Simulation summary

DFT (PBEsol) run on double perovskite NbScBa₂O₆, Sr_Sc center, 1 in 4 finished: net spin moment of the cell = 1 μB, largest spin moment on one atom = 0.147 μB
PW91 run on orthorhombic PbCl₂, V_Cl⁰ center (4-fold site), 24-atom cell finished: net spin moment of the cell = 1 μB, largest spin moment on one atom = 0.167 μB
DFT-LDA run on Zn₃MgS₂Se₂ [P3m1, No. 156], In_Zn center (next to 4 Se), 1 in 12 (remark: doubtful: the moment doesn't fit the electron count, so bands are partly filled on this k-mesh) finished: net spin moment of the cell = 0.653 μB, largest spin moment on one atom = 0.104 μB
DFT (PBEsol) run on SnGe2SiO8 [C2], Ga substituting for Ge, 1 in 4 finished: net spin moment of the cell = 1 μB, largest spin moment on one atom = 0.356 μB
DFT (PBEsol) run on PbGeSi₁₄ [P4̄2m, No. 111], Ga_Si center (site 5 of 5), 1 in 28 (remark: doubtful) finished: net spin moment of the cell = 0.002 μB, largest spin moment on one atom = 0.000 μB
DFT (PBEsol) run on Na₉Sb₂P [C2/m, No. 12], Te_Sb center, 1 in 4 (remark: doubtful) finished: net spin moment of the cell = 0.332 μB, largest spin moment on one atom = 0.008 μB
r²SCAN+D3(BJ) run on AlGaSeS [P3m1, No. 156], Ge_Ga center (next to 1 Ga and 3 S), 1 in 8 (remark: doubtful: the moment doesn't fit the electron count, so bands are partly filled on this k-mesh) finished: net spin moment of the cell = 0.556 μB, largest spin moment on one atom = 0.108 μB
DFT (PBE) run on GaInZn₃O₆ [R3m, No. 160], V_Zn⁰ center (site 2 of 3), 33-atom cell (remark: doubtful: the moment doesn't fit the electron count, so bands are partly filled on this k-mesh) finished: net spin moment of the cell = 1.843 μB, largest spin moment on one atom = 0.278 μB